- bixbyite indium oxide (space group Ia-3), Ga_In–Mg_In pair, charge 0, spin 1/2, on the In site with 6 O at a mean 2.18 Å and the In site with 6 O at a mean 2.19 Å, about C1 symmetry, nucleus: In with 6 O at 2.11 to 2.33 Å, 2.33 Å from the atom with the most spin: r²SCAN on HSE06 geometries (remark: a lower, rearranged state exists; the isotropic part lacks core polarization) isotropic part of the ¹¹⁵In hyperfine interaction -52.8 MHz, axial component of the ¹¹⁵In hyperfine tensor, (A∥ − a_iso)/2 -2.46 MHz